GFN1-xTB (tight binding) gives InGaP2 (Cmmm, No. 65) a mixing energy relative to GaP and InP in the P42/mnm structure of -127.9 meV atom⁻¹. SevenNet-l3i5 (machine-learned potential) gives InGa3P4 (Amm2, No. 38) a mixing energy relative to GaP and InP in the P42/mnm structure of 14.14 meV atom⁻¹.